ZrSi2 (zirconium disilicide) (Cmcm), free-standing 0.42 nm diameter [100] nanowire, 3 atoms per repeat, as ZrSi2, 300 K, current along the wire by RPBE on rescaled r2SCAN geometries (remark: not checked against measurements; another spin state competes) → ballistic conductance for a Fermi level shift of -0.2 eV 1.75 G₀, ballistic conductance for a Fermi level shift of -0.1 eV 1.49 G₀, ballistic conductance for a Fermi level shift of +0.1 eV 1.82 G₀, ballistic conductance for a Fermi level shift of +0.2 eV 2.27 G₀
non-crystalline InGaZnO4 formed by cooling at 3 kelvin per picosecond, H on metal at an O vacancy holding two H (charge 0) by r2SCAN (remark: such values missed their lab check, which had only other elements; a learned potential made the glass; some sites include a lasting rearrangement of the glass) → unsigned quadrupolar coupling C_Q of the ²H nucleus, average of 16 sites 0.061 MHz, min. absolute ²H QCC (C_Q, 16 sites) 0.040 MHz, highest absolute value of C_Q(²H) across 16 sites 0.085 MHz, SD (1σ) of abs(C_Q) for ²H over 16 sites 0.012 MHz, mean ²H abs(C_Q), 3 sites bonded to 1 In 0.055 MHz, ²H quadrupole coupling constant magnitude C_Q averaged over the 3 sites where the ²H bonds to 1 In and 1 Zn 0.060 MHz
Co(0001) (clean surface), ordered monolayer of the carboxylic acid C11H5F17O2 (R-COOH → RCOO* + ½ H2, R = 1H,1H,2H,2H-perfluorodecyl), 3.81 molecules per nm², 2 per cell by rev-vdW-DF2 → number of gauche defects in the tails 0 per cell, average number of bonds anchoring the adsorbate to the surface 2 per molecule, mean bond length between adsorbate O and surface Co 1.98 Å
Co substituting for Al at the Σ9 (221)[1-10] symmetric tilt grain boundary in CsCl-type RuAl, one solute atom per 0.80 nm² by r2SCAN (remark: not checked against measurements; may not be fully relaxed; the fracture surfaces are metastable) → Rice-Wang embrittlement energy per solute atom, signed negative for embrittlers and positive for cohesion enhancers, solute at its lowest-energy site on either fracture surface 0.09 eV, work of separation with solute minus that without, per area (solute at the most stable site of either fracture surface) 0.02 J/m2, E_seg^FS (substitutional in bulk RuAl → lowest-energy site on either fracture surface, negative = bound) -0.10 eV
amorphous In-Ga-Zn-O (In:Ga:Zn = 4:1:1), O atom (of a hydroxyl; neighbours Zn at 2.06 Å (which has 4 O), Zn at 2.15 Å (4 O), In at 2.25 Å (6 O); H at 0.973 Å; 0.97 Å from the defect) at interstitial H (charge +1; as a hydroxyl; nearest metals Zn at 2.4 Å, Zn at 2.5 Å, In at 2.6 Å, Ga at 2.6 Å and Ga at 2.8 Å) by r2SCAN with a full core hole (remark: such values missed their lab check; a learned potential made the glass) → shift in the O K-edge absorption threshold with respect to the same atom without the defect 2.29 eV, O K-edge XAS centroid shift vs. the same atom in the defect-free structure 0.63 eV
bare GaAs(110) surface, F atom (bonded to Ga of the surface) of the adsorbed product of the step WF6 → WF5* + F*, coverage 0.74 per nm² by r2SCAN+rVV10 (remark: the product may have lower forms) → r(F_ads–Ga_surf) 1.77 Å, height z (z = 0 at the top heavy atom of the adsorbate-free surface) 1.1 Å
antipolar orthorhombic (Pbca) Hf0.5Zr0.5O2 with Y on 12.5% of the cation sites and compensating vacancies on 3.12% of the O sites, clamped to the polar phase's (001) plane at 0% biaxial strain, in its own lowest orientation, one quasi-random Hf14Zr14Y4O62 cell by r2SCAN+rVV10 → mean qB(Y) 2.25 e, mean qB(Hf) 2.72 e, mean qB(Zr) 2.68 e, mean qB(O) -1.36 e
polar Pca2₁ phase of Hf0.5Zr0.5O2 with 3.12 cat.% Ca and 3.12 cat.% W, stress-free, one quasi-random Hf15Zr15CaWO64 cell, single domain, axis 1 the long one and 3 along the polarization as counted from fluorite by r2SCAN+rVV10 (remark: not checked against measurements) → piezoelectric coefficient d33 -2.4 pm/V, piezoelectric coefficient d31 -4.0 pm/V, piezoelectric coefficient d32 -2.2 pm/V, piezoelectric coefficient d15 -3.3 pm/V, piezoelectric coefficient d24 7.6 pm/V, film piezoelectric modulus d33,f under substrate clamping, along c -4.29 pm/V
adsorbate-free Rh (111) facet, F atom (bonded to Ta, and to Rh of the surface; one of 2 alike) of intact adsorbed TaF5, coverage 1.01 per nm² by PBEsol ΔSCF on r2SCAN+rVV10 geometries (remark: not checked against measurements) → ΔEB(F 1s) + Φ(adsorbate-free surface), relative to the average over 5 F bonded to Ta in gaseous TaF5 -3.73 eV
initially bare tetragonal SrTiO3(001), TiO2-ended, after replacing 0.8 O per nm² by S, 1.21 nm² cell by r2SCAN+rVV10 (remark: a rebuilt layer, which a real surface needn't reach) → N_broken (back bonds, per cell) 1
CH2OH_ad on the iridium (111) facet already bearing Cp ligands at a surface density of 1.9 nm⁻², 1.61 nm² cell by r2SCAN+rVV10//rev-vdW-DF2 (remark: the same calculation in rev-vdW-DF2 missed its lab check on clean surfaces; the layer has a lower arrangement that the search missed; the clean surface's cell may differ in width) → change in adsorbate binding energy from the clean surface (positive = weakened, negative = strengthened) 0.19 eV
β-Si3N4(0001) with 6.0 NH2 and 6.0 NH per nm², reaction N-Zr(NEtMe)3* + NH3 + NH3 → N-Zr(NH2)(NEtMe)2* + HNEtMe + NH3 (co-reactant's ligand exchange; following N-H* + Zr(NEtMe)4 → N-Zr(NEtMe)3* + HNEtMe; the grafted Zr is bonded to one NH and one NH2 of the surface), 1.50 nm² cell by HSE06-D3(BJ)//r2SCAN+rVV10 with a ωB97M-V cluster correction (remark: r2SCAN+rVV10 missed its lab check on barriers; a higher saddle may lie on the way) → forward barrier from the adsorbed state 1.54 eV, energy of the activated complex with the isolated reactants taken as zero 0.56 eV, reverse activation energy relative to the adsorbed products 0.91 eV